[r²SCAN+SOC] Rb₂ZnH₄ (space group Pnma), valence-band holes: Seebeck coefficient (1e+18 cm⁻³ doping, 900 K) = 786 μV K⁻¹, Seebeck coefficient (1e+19 cm⁻³ doping, 900 K) = 587 μV K⁻¹, Seebeck coefficient (1e+20 cm⁻³ doping, 900 K) = 389 μV K⁻¹, Seebeck coefficient (1e+21 cm⁻³ doping, 900 K) = 193 μV K⁻¹